Calculated properties

[transition-state theory on r2SCAN+rVV10] one adsorbed Cu atom at a B-type step (triangular microfacet) of Cu(111) with an alternating Cu–Ge step edge (remark: this method missed its lab check on barriers; the added element's arrangement is assumed): rate per path of hopping on the terrace (25 °C) = 3.6e+10 s⁻¹, rate per path of hopping on the terrace (100 °C) = 8.2e+10 s⁻¹